First-principles data

| Formula | Symmetry | Functional | Frequency of the most intense IR-active phonon [1/cm] | Absolute infrared intensity of the most intense band [km/mol] | Infrared intensity sum [km/mol] | Highest infrared-active longitudinal optical mode frequency [1/cm] |
|---|---|---|---|---|---|---|
| ScGaB2O6 | R-3 | r²SCAN | 1230 | 5335 | 9709 | 1399 |
| TiHfO4 | P2/c | r²SCAN | 429 | 1404 | 8019 | 832 |